DFT results

We ran hybrid DFT (HSE06) on Hf2TiO6 [P42/mnm] and found that its calculated direct band gap is 4.36 eV and its calculated SOC-corrected band gap is 4.31 eV.
We ran r2SCAN+rVV10 on Th3P4-type Th3Sb4 and found that its calculated direct band gap is 0.47 eV.